| Formula | System | Functional | Forming H–Cl bond length [Å] | MBO of the forming H–Cl bond |
|---|---|---|---|---|
| WO(OH)3Cl + H2O → WO(OH)4 + HCl TS (protolysis, gas phase) | singlet PES | ωB97X-D3(BJ) | 1.41 | 0.70 |